Simulation summary

K3LiMgMn2Zn7InP9 (space group Cm) / DFT (r2SCAN) / ΔHf: -0.51 eV per atom
LaBiO2 (space group R-3m, rhombohedral) / r2SCAN+rVV10 / ΔHf: -2.51 eV per atom